Relaxed structures from a DFT study of these cases:
- MoCl5 adsorbed on a full inhibitor layer of bis(dimethylamino)dimethylsilane (bound by SiMe2(NMe2)2 + H* → SiC4H12N* + C2H7N; 2.0 per nm²) on amorphous MoO3 with 4.1 OH per nm² (a model of molybdenum's native oxide)
- the reaction MoCl5 → MoCl4* + Cl* at a full inhibitor layer of bis(dimethylamino)dimethylsilane (bound by SiMe2(NMe2)2 + H* → SiC4H12N* + C2H7N; 2.0 per nm²) on amorphous MoO3 with 4.1 OH per nm² (a model of molybdenum's native oxide)
- the reaction O-H* + MoCl5 → O-MoCl4* + HCl at a full inhibitor layer of bis(dimethylamino)dimethylsilane (bound by SiMe2(NMe2)2 + H* → SiC4H12N* + C2H7N; 2.0 per nm²) on amorphous MoO3 with 4.1 OH per nm² (a model of molybdenum's native oxide)
- the reaction O-[C4H12NSi]* + MoCl5 → O-MoCl4* + [C4H12NSi]Cl at a full inhibitor layer of bis(dimethylamino)dimethylsilane (bound by SiMe2(NMe2)2 + H* → SiC4H12N* + C2H7N; 2.0 per nm²) on amorphous MoO3 with 4.1 OH per nm² (a model of molybdenum's native oxide)
- MoCl5 adsorbed on a full inhibitor layer of bis(dimethylamino)dimethylsilane (bound by SiMe2(NMe2)2 + H* → SiC4H12N* + C2H7N; 2.0 per nm²), less one molecule per cell, on amorphous MoO3 with 4.1 OH per nm² (a model of molybdenum's native oxide)
- the reaction O-H* + MoCl5 → O-MoCl4* + HCl at a full inhibitor layer of bis(dimethylamino)dimethylsilane (bound by SiMe2(NMe2)2 + H* → SiC4H12N* + C2H7N; 2.0 per nm²), less one molecule per cell, on amorphous MoO3 with 4.1 OH per nm² (a model of molybdenum's native oxide)
- the reaction MoCl5 → MoCl4* + Cl* at a full inhibitor layer of bis(dimethylamino)dimethylsilane (bound by SiMe2(NMe2)2 + H* → SiC4H12N* + C2H7N; 2.0 per nm²), less one molecule per cell, on amorphous MoO3 with 4.1 OH per nm² (a model of molybdenum's native oxide)
- the reaction O-[C4H12NSi]* + MoCl5 → O-MoCl4* + [C4H12NSi]Cl at a full inhibitor layer of bis(dimethylamino)dimethylsilane (bound by SiMe2(NMe2)2 + H* → SiC4H12N* + C2H7N; 2.0 per nm²), less one molecule per cell, on amorphous MoO3 with 4.1 OH per nm² (a model of molybdenum's native oxide)

They can include metastable forms and reference structures, such as a clean host or a free molecule. Learned potentials proposed many of the starting structures, and made any amorphous part.

A slab (C12H39Mo24N3O75Si3), relaxed in r2SCAN+rVV10 with the first 43 atoms held:
156
Lattice="13 0 0 -6.5 11.2583 0 0 0 30" pbc="T T F"
O -2.151 4.494 6
O -0.95 9.185 7.229
O 8.567 1.091 7.396
Mo -2.117 4.834 7.626
O -1.539 6.527 7.747
O 6.435 5.624 7.984
O 9.152 5.327 8.115
O -0.499 4.087 8.322
O 10.257 3.019 8.43
O 5.813 8.746 8.506
O 2.169 2.164 8.592
O 3.189 4.625 8.637
Mo -1.074 8.255 8.609
O 0.763 7.199 8.722
Mo 8.963 1.84 8.828
O 2.924 8.847 8.979
O 7.749 3.328 9.081
Mo 7.602 5.463 9.164
O -2.623 8.65 9.317
O 4.824 2.537 9.488
Mo 2.947 3.269 9.6
O 0.022 9.267 9.84
O 9.829 0.616 9.915
O -0.38 1.605 9.937
O 7.693 7.056 9.885
Mo 1.635 8.255 9.87
Mo -0.291 3.282 9.985
O -5.095 9.765 10.029
O 7.378 1.193 10.089
Mo 6.277 8.704 10.109
O -2.503 11.09 10.23
Mo 6.331 2.698 10.397
O 1.331 3.843 10.587
O 6.424 4.612 10.554
O -1.199 6.78 10.633
O 5.244 7.024 10.683
O 5.21 9.742 10.908
Mo -3.538 9.984 10.949
O 9.081 5.018 10.977
O -1.529 3.874 11.064
O 2.178 7.141 11.236
O 3.85 4.557 11.278
O 2.118 9.838 11.312
O 3.032 2.058 11.461
Mo 9.032 0.251 11.621
O 9.078 2.443 11.7
Mo 4.902 5.763 11.888
O -2.72 8.581 11.96
O 5.98 2.445 12.059
Mo 9.656 4.038 12.29
Mo -1.517 7.225 12.256
O 7.19 8.291 12.359
O -4.08 10.905 12.355
O 10.322 0.19 12.676
O 7.537 0.511 12.837
O 0.158 7.709 12.773
O -2.154 5.744 12.938
Mo 2.741 1.704 13.142
O 0.868 2.1 13.078
O 6.101 5.094 13.07
O 3.917 6.686 13.08
Mo 1.96 7.08 13.213
O 11.067 3.111 13.527
O 4.582 0.722 13.595
O 8.555 4.382 13.592
O 3.372 3.066 13.9
O 1.517 5.605 13.889
Mo 6.29 1.167 13.974
Mo 7.136 8.381 14.094
Mo -0.539 2.312 14.296
O -1.883 8.041 14.367
O 2.201 8.239 14.457
O 5.756 9.342 14.619
O 6.567 2.847 14.658
O 7.039 6.736 14.764
O -4.377 9.046 14.807
O 2.183 0.753 14.923
O 11.974 0.754 14.936
Mo 6.723 4.741 14.894
H -2.24 10.758 14.915
H 2.867 9.517 15.011
O 6.599 0.22 15.327
O 3.333 10.318 15.403
O -0.021 3.255 15.594
O 5.276 4.959 15.691
O -2.449 10.39 15.797
Mo -2.579 8.313 15.917
O 7.948 4.772 16.229
O -3.464 6.841 16.281
Mo 4.932 10.406 16.264
Mo -4.325 11.042 16.432
O -6.058 10.663 16.645
H 2.422 6.505 16.721
H 5.279 2.011 16.863
O -1.164 8.2 17.018
H 3.552 3.614 17.056
O 4.931 9.002 17.191
H 2.461 8.185 17.266
H 1.161 10.094 17.273
O -3.771 9.299 17.372
O 11.035 0.423 17.499
H 0.769 4.99 17.596
C 2.315 7.158 17.595
O 2.517 0.879 17.661
H -4.407 8.713 17.84
C 5.549 2.122 17.919
Mo 8.644 5.675 17.855
H 6.63 1.977 18.002
C 3.778 3.765 18.118
N 1.018 6.991 18.224
H -0.763 3.026 18.348
H 3.123 6.921 18.297
C 0.721 9.899 18.252
N 5.165 3.437 18.389
H 3.586 4.809 18.351
O -2.789 5.342 18.407
Si -0.11 8.248 18.353
H -0.005 10.692 18.444
H 5.039 1.315 18.464
C 0.685 5.604 18.501
O 8.084 7.176 18.472
H 0.543 1.865 18.558
H 3.083 3.14 18.694
O 7.637 4.492 18.862
H -0.337 5.515 18.868
C -0.393 2.223 18.991
H 5.278 6.523 19.043
H 1.51 9.963 19.006
Si 11.311 0.911 19.105
H 9.45 2.499 19.163
H 1.36 5.183 19.257
H 8.849 0.865 19.432
H 6.719 9.391 19.374
Si 6.125 4.251 19.543
H -5.65 11.039 19.571
C 9.663 1.553 19.667
H -1.756 7.112 19.808
C -1.238 8.072 19.812
H -1.997 8.858 19.781
C 5.41 5.916 19.942
H -0.18 2.645 19.976
H 4.31 8.955 19.981
C 6.662 10.302 19.985
N 5.308 10.828 20.036
H 4.445 5.835 20.448
H 6.09 6.46 20.602
C 4.367 9.869 20.588
H 9.659 1.742 20.743
H -0.684 8.165 20.748
H 3.368 10.301 20.653
H 6.89 2.257 20.771
H 7.006 10.047 20.995
C 6.475 3.227 21.054
H 5.559 3.047 21.621
H 4.672 9.58 21.601
H 7.196 3.716 21.714

A slab (C12Cl5H39Mo25N3O75Si3, net moment 1 μB), relaxed in r2SCAN+rVV10 with the first 43 atoms held:
162
Lattice="13 0 0 -6.5 11.2583 0 0 0 32.5" pbc="T T F"
O -2.151 4.494 6
O -0.95 9.185 7.229
O 8.567 1.091 7.396
Mo -2.117 4.834 7.626
O -1.539 6.527 7.747
O 6.435 5.624 7.984
O 9.152 5.327 8.115
O -0.499 4.087 8.322
O 10.257 3.019 8.43
O 5.813 8.746 8.506
O 2.169 2.164 8.592
O 3.189 4.625 8.637
Mo -1.074 8.255 8.609
O 0.763 7.199 8.722
Mo 8.963 1.84 8.828
O 2.924 8.847 8.979
O 7.749 3.328 9.081
Mo 7.602 5.463 9.164
O -2.623 8.65 9.317
O 4.824 2.537 9.488
Mo 2.947 3.269 9.6
O 0.022 9.267 9.84
O 9.829 0.616 9.915
O -0.38 1.605 9.937
O 7.693 7.056 9.885
Mo 1.635 8.255 9.87
Mo -0.291 3.282 9.985
O -5.095 9.765 10.029
O 7.378 1.193 10.089
Mo 6.277 8.704 10.109
O -2.503 11.09 10.23
Mo 6.331 2.698 10.397
O 1.331 3.843 10.587
O 6.424 4.612 10.554
O -1.199 6.78 10.633
O 5.244 7.024 10.683
O 5.21 9.742 10.908
Mo -3.538 9.984 10.949
O 9.081 5.018 10.977
O -1.529 3.874 11.064
O 2.178 7.141 11.236
O 3.85 4.557 11.278
O 2.118 9.838 11.312
O 3.043 2.064 11.473
Mo 9.029 0.252 11.625
O 9.077 2.458 11.707
Mo 4.891 5.768 11.886
O -2.696 8.597 11.982
O 5.974 2.427 12.052
Mo 9.664 4.044 12.291
Mo -1.503 7.235 12.254
O 7.289 8.283 12.343
O -4.083 10.898 12.354
O 10.34 0.205 12.656
O 0.167 7.738 12.765
O 7.562 0.518 12.85
O -2.146 5.761 12.946
O 0.864 2.048 13.077
O 6.068 5.071 13.057
O 3.912 6.699 13.089
Mo 2.765 1.71 13.152
Mo 1.974 7.108 13.215
O 11.077 3.109 13.515
O 4.546 0.767 13.644
O 8.574 4.405 13.613
O 3.307 3.109 13.911
O 1.501 5.648 13.902
Mo 6.302 1.167 13.999
Mo 7.216 8.386 14.072
Mo -0.523 2.323 14.292
O -1.832 8.045 14.426
O 2.199 8.278 14.461
O 5.845 9.395 14.54
O 6.622 2.796 14.658
Mo 6.748 4.783 14.848
O 7.082 6.75 14.764
O -4.299 9.018 14.829
O 2.148 0.742 14.948
H 2.884 9.587 14.919
O 11.992 0.802 15.021
H -2.216 10.823 15.002
O 6.57 0.172 15.333
O 3.392 10.39 15.257
O 0.025 3.323 15.538
O 5.394 4.892 15.809
O -2.449 10.43 15.869
Mo -2.516 8.353 15.967
Mo 4.949 10.331 16.192
O 8.107 4.714 16.314
O -3.325 6.858 16.402
H 1.236 6.934 16.421
Mo -4.343 11.046 16.452
O -6.063 10.576 16.674
O 4.829 8.838 16.949
H 1.734 9.442 16.893
H 5.503 2.191 17.022
H 1.062 5.32 17.122
O -1.078 8.312 17.065
H 3.756 3.796 17.334
C 1.427 6.336 17.313
O -3.793 9.29 17.41
H 2.515 6.288 17.455
O 11.052 0.228 17.569
H 0.758 10.703 17.63
O 2.472 0.897 17.677
H -4.533 8.73 17.706
Mo 8.466 5.688 17.772
C 1.234 9.74 17.816
O 7.541 7.096 17.912
C 5.613 2.087 18.107
H -0.912 3.088 18.135
H 6.661 1.855 18.312
H 0.553 2.113 18.252
Si 0.015 8.456 18.338
H 4.996 1.236 18.421
C 3.879 3.755 18.422
N 0.764 6.913 18.468
H 1.998 9.864 18.588
C -0.384 2.359 18.753
H 3.12 3.069 18.815
N 5.215 3.312 18.775
H 3.689 4.749 18.823
Cl -2.491 5.525 18.805
Si 11.539 0.888 19.028
O 7.619 4.617 18.976
H 9.374 2.008 19.256
H 0.526 5.1 19.487
H 5.903 8.813 19.572
H 4.3 9.562 19.612
H -1.481 9.846 19.648
H -0.156 2.834 19.711
C 0.86 6.128 19.674
H 5.222 6.351 19.718
C -0.958 8.905 19.837
C 9.951 1.32 19.88
Si 6.256 4.114 19.864
H -5.113 10.197 19.9
N 5.907 10.894 19.851
H 1.898 6.074 20.03
C 5.299 9.596 20.05
H 9.333 0.441 20.074
H 1.202 0.69 20.109
H -1.711 8.15 20.065
C -5.741 10.983 20.344
C 5.455 5.648 20.521
H 0.245 6.551 20.467
H 7.205 2.003 20.715
O 8.574 7.374 20.745
H -0.34 9.041 20.726
H 10.143 1.816 20.834
C 6.941 2.97 21.145
H 4.532 5.413 21.055
H 5.232 9.356 21.117
H 6.123 6.147 21.225
H -5.709 10.825 21.432
H 7.831 3.39 21.617
H 6.197 2.796 21.925
Mo -4.1 7.576 22.361
Cl -1.946 6.758 22.613
Cl -3.189 9.689 22.552
Cl 6.946 8.498 23.202
Cl 8.214 5.612 23.374

A slab (C12Cl5H39Mo25N3O75Si3, net moment 0.8 μB), relaxed in r2SCAN+rVV10 with the first 43 atoms held:
162
Lattice="13 0 0 -6.5 11.2583 0 0 0 32.5" pbc="T T F"
O -2.151 4.494 6
O -0.95 9.185 7.229
O 8.567 1.091 7.396
Mo -2.117 4.834 7.626
O -1.539 6.527 7.747
O 6.435 5.624 7.984
O 9.152 5.327 8.115
O -0.499 4.087 8.322
O 10.257 3.019 8.43
O 5.813 8.746 8.506
O 2.169 2.164 8.592
O 3.189 4.625 8.637
Mo -1.074 8.255 8.609
O 0.763 7.199 8.722
Mo 8.963 1.84 8.828
O 2.924 8.847 8.979
O 7.749 3.328 9.081
Mo 7.602 5.463 9.164
O -2.623 8.65 9.317
O 4.824 2.537 9.488
Mo 2.947 3.269 9.6
O 0.022 9.267 9.84
O 9.829 0.616 9.915
O -0.38 1.605 9.937
O 7.693 7.056 9.885
Mo 1.635 8.255 9.87
Mo -0.291 3.282 9.985
O -5.095 9.765 10.029
O 7.378 1.193 10.089
Mo 6.277 8.704 10.109
O -2.503 11.09 10.23
Mo 6.331 2.698 10.397
O 1.331 3.843 10.587
O 6.424 4.612 10.554
O -1.199 6.78 10.633
O 5.244 7.024 10.683
O 5.21 9.742 10.908
Mo -3.538 9.984 10.949
O 9.081 5.018 10.977
O -1.529 3.874 11.064
O 2.178 7.141 11.236
O 3.85 4.557 11.278
O 2.118 9.838 11.312
O 3.05 2.065 11.467
Mo 9.031 0.252 11.623
O 9.086 2.455 11.697
Mo 4.895 5.764 11.885
O -2.699 8.596 11.983
O 5.98 2.43 12.054
Mo 9.667 4.039 12.287
Mo -1.505 7.235 12.254
O 7.263 8.303 12.353
O -4.081 10.904 12.352
O 10.341 0.203 12.654
O 0.167 7.727 12.77
O 7.568 0.524 12.851
O -2.152 5.764 12.948
O 0.885 2.085 13.08
O 6.064 5.06 13.061
O 3.911 6.689 13.088
Mo 2.778 1.716 13.15
Mo 1.969 7.079 13.211
O 11.086 3.111 13.518
O 4.557 0.752 13.634
O 8.572 4.384 13.607
O 3.348 3.107 13.903
O 1.492 5.604 13.865
Mo 6.305 1.157 14.002
Mo 7.215 8.373 14.086
Mo -0.52 2.305 14.285
O -1.831 8.057 14.428
O 2.19 8.22 14.484
O 5.823 9.317 14.614
O 6.604 2.788 14.676
O 7.137 6.721 14.746
Mo 6.754 4.769 14.846
O -4.304 9.032 14.829
O 12.004 0.743 14.922
O 2.165 0.76 14.944
H 2.896 9.517 14.928
H -2.213 10.819 14.998
O 6.577 0.158 15.331
O 3.393 10.327 15.263
O -0.005 3.245 15.592
O 5.413 4.926 15.818
O -2.446 10.434 15.869
Mo -2.52 8.36 15.967
Mo 4.94 10.374 16.21
O 8.124 4.698 16.297
H 1.056 6.813 16.336
O -3.323 6.86 16.392
Mo -4.34 11.062 16.448
O -6.064 10.628 16.665
H 1.728 9.325 16.828
H 5.623 2.001 17.135
H 0.933 5.205 17.064
O -1.09 8.307 17.077
O 4.853 8.966 17.123
H 3.814 3.574 17.197
C 1.308 6.224 17.218
H 2.404 6.177 17.284
O -3.805 9.298 17.401
O 11.021 0.39 17.456
H 0.853 10.618 17.633
O 2.486 0.9 17.683
H -4.546 8.743 17.703
Mo 8.486 5.667 17.757
C 1.291 9.629 17.78
O 7.569 7.077 17.918
C 5.653 2.01 18.23
H -0.749 2.993 18.304
C 3.903 3.694 18.282
Si 0.037 8.388 18.323
N 0.727 6.813 18.409
H 6.681 1.8 18.535
H 3.718 4.739 18.521
H 2.1 9.695 18.512
H 5.006 1.197 18.584
H 0.548 1.843 18.602
H 3.121 3.082 18.747
N 5.22 3.297 18.739
Cl -2.457 5.457 18.748
O 7.618 4.59 18.945
Si 11.295 0.882 19.043
C -0.412 2.2 18.976
H 9.372 2.385 19.064
H 5.193 6.423 19.343
H 0.49 5.004 19.436
H 8.859 0.758 19.508
H -5.645 11.052 19.525
C 9.652 1.498 19.637
C 0.864 6.022 19.607
H 6.821 9.357 19.616
H -1.371 9.806 19.701
Si 6.201 4.212 19.801
H 1.918 5.935 19.906
C -0.87 8.848 19.859
H -0.262 2.627 19.971
C 6.697 10.361 20.049
N 5.316 10.787 19.972
H -1.635 8.114 20.112
H 4.445 8.877 20.144
C 5.366 5.808 20.229
H 0.304 6.46 20.432
C 4.409 9.865 20.622
H 3.384 10.233 20.587
H 9.694 1.784 20.69
H 4.407 5.624 20.719
H -0.212 8.955 20.724
H 7.134 2.233 20.934
H 5.982 6.385 20.921
O 8.533 6.846 20.852
H 7.022 10.298 21.097
C 6.795 3.223 21.244
H 7.625 3.723 21.747
H 4.693 9.73 21.672
H 5.993 3.09 21.974
Cl -3.46 9.547 22.227
Mo -4.143 7.35 22.401
Cl -1.909 6.802 22.679
Cl 6.809 8.189 23.099
Cl 8.407 5.55 23.772

A slab (C12H39Mo24N3O75Si3), relaxed in r2SCAN+rVV10 with the first 43 atoms held:
156
Lattice="13 0 0 -6.5 11.2583 0 0 0 30" pbc="T T F"
O -2.151 4.494 6
O -0.95 9.185 7.229
O 8.567 1.091 7.396
Mo -2.117 4.834 7.626
O -1.539 6.527 7.747
O 6.435 5.624 7.984
O 9.152 5.327 8.115
O -0.499 4.087 8.322
O 10.257 3.019 8.43
O 5.813 8.746 8.506
O 2.169 2.164 8.592
O 3.189 4.625 8.637
Mo -1.074 8.255 8.609
O 0.763 7.199 8.722
Mo 8.963 1.84 8.828
O 2.924 8.847 8.979
O 7.749 3.328 9.081
Mo 7.602 5.463 9.164
O -2.623 8.65 9.317
O 4.824 2.537 9.488
Mo 2.947 3.269 9.6
O 0.022 9.267 9.84
O 9.829 0.616 9.915
O -0.38 1.605 9.937
O 7.693 7.056 9.885
Mo 1.635 8.255 9.87
Mo -0.291 3.282 9.985
O -5.095 9.765 10.029
O 7.378 1.193 10.089
Mo 6.277 8.704 10.109
O -2.503 11.09 10.23
Mo 6.331 2.698 10.397
O 1.331 3.843 10.587
O 6.424 4.612 10.554
O -1.199 6.78 10.633
O 5.244 7.024 10.683
O 5.21 9.742 10.908
Mo -3.538 9.984 10.949
O 9.081 5.018 10.977
O -1.529 3.874 11.064
O 2.178 7.141 11.236
O 3.85 4.557 11.278
O 2.118 9.838 11.312
O 3.025 2.058 11.457
Mo 9.02 0.254 11.618
O 9.061 2.452 11.707
Mo 4.905 5.76 11.884
O -2.693 8.604 11.977
O 5.979 2.442 12.059
Mo 9.655 4.041 12.291
Mo -1.511 7.231 12.257
O 7.268 8.28 12.312
O -4.083 10.907 12.351
O 10.328 0.211 12.649
O 0.158 7.703 12.79
O 7.529 0.499 12.854
O -2.159 5.757 12.941
Mo 2.715 1.706 13.135
O 0.838 2.085 13.052
O 6.119 5.098 13.053
O 3.917 6.668 13.083
Mo 1.955 7.024 13.209
O 11.057 3.122 13.524
O 4.57 0.75 13.616
O 8.562 4.402 13.602
O 1.491 5.524 13.813
O 3.328 3.074 13.897
Mo 6.286 1.174 13.987
Mo 7.167 8.391 14.043
Mo -0.553 2.307 14.29
O -1.897 8.039 14.435
O 2.183 8.123 14.508
O 5.783 9.384 14.477
O 6.616 2.854 14.649
O 7.031 6.755 14.734
O -4.376 9.068 14.803
O 2.114 0.747 14.893
Mo 6.756 4.752 14.876
H 2.862 9.494 14.93
O 11.923 0.782 14.963
H -2.271 10.811 14.957
O 3.341 10.328 15.204
O 6.574 0.251 15.362
O -0.017 3.258 15.577
O 5.285 4.931 15.651
O -2.498 10.445 15.835
Mo -2.61 8.368 15.966
Mo 4.894 10.3 16.171
O 7.933 4.833 16.251
O -3.538 6.928 16.358
Mo -4.407 11.073 16.424
O 6.865 10.618 16.62
H 0.957 6.15 16.864
H 1.9 8.355 16.857
O 4.816 8.797 16.904
H 5.044 3.031 17.133
O -1.215 8.267 17.1
H 1.228 9.966 17.113
H 11.025 3.234 17.4
H -0.362 5.112 17.412
O -3.845 9.374 17.395
O 10.883 0.166 17.504
O 2.395 0.951 17.625
H 6.43 2.04 17.639
H 9.331 2.763 17.583
C 1.452 9.015 17.602
H 3.932 5.201 17.672
C 0.529 5.661 17.742
H -4.597 8.82 17.727
H 4.775 1.416 17.783
C 5.39 2.314 17.88
Mo 8.18 6.024 17.851
O 7.4 7.547 17.975
C 10.284 2.864 18.112
H 1.259 4.928 18.101
Si -0.055 8.252 18.342
H 2.2 9.186 18.38
H 4.63 6.613 18.457
C 4.249 5.603 18.634
Si 10.757 1.219 18.806
O 7.008 4.941 18.772
N 0.209 6.629 18.781
H 10.156 3.615 18.894
O -3.456 6.025 18.853
H 1.083 2.202 19.102
N 5.264 2.867 19.219
H -0.326 3.268 19.182
H 8.51 0.317 19.255
H 3.364 5.683 19.271
H -0.998 10.256 19.338
Si 5.523 4.54 19.458
N 12.259 1.26 19.604
C 0.149 2.403 19.638
H -5.71 11.068 19.616
C -0.804 9.247 19.711
C 9.414 0.472 19.85
H -1.218 5.433 19.793
C -0.309 6.017 19.987
H -1.756 8.827 20.042
H 5.682 10.456 20.019
C 12.855 0.049 20.137
H 4.652 1.098 20.155
H 6.405 1.356 20.186
C 5.431 1.864 20.25
H 3.204 10.765 20.271
H 0.443 5.346 20.418
H -0.137 9.333 20.572
H 9.167 1.14 20.679
H 0.401 2.663 20.675
H -0.551 6.775 20.731
H 0.084 0.158 21.205
H 5.346 2.305 21.242
C 5.683 4.93 21.267
H 5.84 6.005 21.387
H 6.53 4.418 21.726
H 4.778 4.665 21.818

A slab (C12Cl5H39Mo25N3O75Si3, net moment 1 μB), relaxed in r2SCAN+rVV10 with the first 43 atoms held:
162
Lattice="13 0 0 -6.5 11.2583 0 0 0 32.5" pbc="T T F"
O -2.151 4.494 6
O -0.95 9.185 7.229
O 8.567 1.091 7.396
Mo -2.117 4.834 7.626
O -1.539 6.527 7.747
O 6.435 5.624 7.984
O 9.152 5.327 8.115
O -0.499 4.087 8.322
O 10.257 3.019 8.43
O 5.813 8.746 8.506
O 2.169 2.164 8.592
O 3.189 4.625 8.637
Mo -1.074 8.255 8.609
O 0.763 7.199 8.722
Mo 8.963 1.84 8.828
O 2.924 8.847 8.979
O 7.749 3.328 9.081
Mo 7.602 5.463 9.164
O -2.623 8.65 9.317
O 4.824 2.537 9.488
Mo 2.947 3.269 9.6
O 0.022 9.267 9.84
O 9.829 0.616 9.915
O -0.38 1.605 9.937
O 7.693 7.056 9.885
Mo 1.635 8.255 9.87
Mo -0.291 3.282 9.985
O -5.095 9.765 10.029
O 7.378 1.193 10.089
Mo 6.277 8.704 10.109
O -2.503 11.09 10.23
Mo 6.331 2.698 10.397
O 1.331 3.843 10.587
O 6.424 4.612 10.554
O -1.199 6.78 10.633
O 5.244 7.024 10.683
O 5.21 9.742 10.908
Mo -3.538 9.984 10.949
O 9.081 5.018 10.977
O -1.529 3.874 11.064
O 2.178 7.141 11.236
O 3.85 4.557 11.278
O 2.118 9.838 11.312
O 3.02 2.056 11.464
Mo 9.021 0.256 11.621
O 9.048 2.463 11.735
Mo 4.894 5.77 11.875
O -2.74 8.566 11.935
O 5.983 2.45 12.063
Mo 9.641 4.057 12.317
Mo -1.511 7.236 12.262
O 7.245 8.213 12.29
O -4.077 10.9 12.362
O 10.329 0.212 12.653
O 0.19 7.705 12.734
O 7.534 0.501 12.867
O -2.15 5.757 12.945
O 6.144 5.099 13.016
Mo 2.7 1.682 13.135
O 0.824 2.03 13.067
O 3.933 6.673 13.085
Mo 1.956 7.085 13.214
O 11.046 3.097 13.53
O 4.593 0.756 13.61
O 8.567 4.427 13.65
O 3.301 3.045 13.918
O 1.526 5.615 13.912
Mo 6.295 1.204 13.986
Mo 7.184 8.36 14.018
Mo -0.555 2.309 14.31
O -1.74 8.149 14.283
O 2.231 8.248 14.444
O 5.844 9.41 14.429
O 6.595 2.906 14.646
O -4.324 9.013 14.683
O 7.011 6.715 14.771
O 2.15 0.705 14.914
Mo 6.618 4.806 14.854
H 2.936 9.589 14.95
H -2.217 10.786 14.922
O 11.964 0.827 15.103
O 3.436 10.396 15.257
O 6.595 0.33 15.392
O 5.065 4.938 15.448
O 0.024 3.333 15.522
O -2.44 10.391 15.786
Mo -2.474 8.245 15.858
O -3.305 6.782 16.012
Mo 4.989 10.237 16.223
Mo -4.31 10.954 16.389
O 7.511 4.811 16.541
O -6.052 10.487 16.605
H 9.335 2.162 16.683
O 4.845 8.665 16.777
H 0.875 5.948 16.869
H 2.011 8.116 16.892
H 10.891 2.94 16.976
O -1.08 8.136 17.014
H 1.402 9.747 17.137
O -3.776 9.164 17.247
H 5.389 3.269 17.26
H 3.987 5.752 17.43
C 10.001 2.538 17.466
H -0.474 4.968 17.45
O 7.263 7.366 17.538
H -4.541 8.599 17.486
O 2.522 0.769 17.639
H 7.023 2.699 17.648
C 1.573 8.787 17.632
O 4.491 11.211 17.67
C 0.443 5.486 17.76
H 9.523 3.381 17.967
H -0.131 2.365 18.113
C 6.059 2.981 18.069
H 1.148 4.723 18.112
Mo 7.548 5.797 18.143
Si -0.007 8.105 18.312
H 2.31 8.931 18.427
H 3.148 2.886 18.47
C 4.019 6.049 18.482
H 5.633 2.12 18.588
H 4.64 6.941 18.578
Si 10.446 1.192 18.665
O 9.134 5.681 18.683
H 3.002 6.338 18.77
N 0.174 6.473 18.793
H 8.154 0.341 18.942
N 6.233 4.116 19.033
C -0.047 2.131 19.177
H -0.916 10.158 19.25
H 0.743 1.381 19.294
C 3.391 3.205 19.483
C 9.007 0.494 19.609
Si 4.534 4.65 19.556
C -0.764 9.149 19.641
N 11.692 1.66 19.72
H 0.268 3.044 19.695
H -1.33 5.32 19.74
H 8.002 3.217 19.773
H 3.753 2.337 20.037
H 2.465 3.526 19.966
C -0.428 5.9 19.98
O 6.884 6.539 19.986
H -1.738 8.768 19.957
H 2.771 10.785 20.04
C 7.059 3.596 20.168
Cl -4.871 9.821 20.165
H 8.692 1.147 20.424
Cl 5.078 8.964 20.409
H 0.281 5.227 20.481
H -0.119 9.222 20.52
H 6.535 2.774 20.663
H -0.706 6.677 20.691
H 7.254 4.382 20.893
Mo 7.118 7.954 20.989
C 11.798 1.285 21.117
H 12.55 0.501 21.265
H 10.848 0.915 21.497
Cl 4.599 5.178 21.539
H -0.909 2.155 21.717
Cl -3.772 7.268 21.723
Cl 6.403 7.874 23.136
